DFT results

transition-state theory on optB88-vdW//r²SCAN+rVV10 gives the reaction O-H* + Ru(EtCp)2 → O-Ru(EtCp)* + EtCpH (Ru(EtCp)2 = bis(ethylcyclopentadienyl)ruthenium) at a full inhibitor layer of butyltrihydroxysilane (bound by Si(nBu)(OH)3 + H* → SiC4H11O2* + H2O; 2.8 per nm²) on amorphous SiO<sub>2</sub> with 4.1 OH/nm² (1.45 nm² slab cell, gas phase at 10 Pa) (remark: not checked against measurements; from a constrained structure, not a true saddle; one patch of a glass that a learned potential made; the slab has a lower form; with estimated vibrations) a log10 of the net turnover frequency in s⁻¹ at 150 °C, neglecting competing reactions of -25.4, a log10 of the net turnover frequency in s⁻¹ at 250 °C, neglecting competing reactions of -21.1 and a log10 of the net turnover frequency in s⁻¹ at 350 °C, neglecting competing reactions of -18.2.